DFT results

[r2SCAN+U shifted to the HSE06 gap] triclinic Ca₂Mn(AsO₄)₂·2H₂O (P1̄, #2): direct-transition absorption onset at α = 1 × 10⁴ cm⁻¹ = 5.35 eV, calculated optical absorption onset relative to E_g = 1.10 eV, direct-transition absorption onset at α = 10 × 10⁴ cm⁻¹ = 6.72 eV, direct contribution to the absorption coefficient at 589 nm = 0.00 per μm, ideal solar cell efficiency for a 0.5 μm thick absorber with direct absorption only = 0.0 %
[r2SCAN+rVV10] rhombohedral CaMgBiI (R3̄m, #166): zz component of the I electric-field-gradient tensor in its principal axis system = -5.65 ×10²¹ V/m², electric field gradient asymmetry η at the iodine nucleus = 0.00, magnitude of e²qQ/h at the I site = 93.9 MHz, highest nuclear quadrupole resonance frequency of iodine = 28.2 MHz